Calculated properties

a mean-field microkinetic model on RPBE//rev-vdW-DF2 (worse than guessing on published processes) run on thermal ALD of ScSi on Sc/Si-terminated ScSi(010) (axes c < a < b) from Sc(MeCp)3, then Si3H8, doses: 10 Pa for 2 s then 100 Pa for 10 s, with 5 s purges (remark: this model missed its lab check; the model has no silicide that is richer in Si; growth from the precursor alone may be false; the precursor already loosens a ligand as it lands; the model has no sink for the precursor's carbon, so any that stays limits growth; no growth of ScSi; that may be false, as this functional puts deposition too far uphill) finished: net number of Sc atoms deposited per unit area per cycle at 100 °C = 0.00 atoms/nm², net number of Sc atoms deposited per unit area per cycle at 200 °C = 0.00 atoms/nm², net number of Sc atoms deposited per unit area per cycle at 300 °C = 0.00 atoms/nm², net number of Sc atoms deposited per unit area per cycle at 400 °C = 0.00 atoms/nm²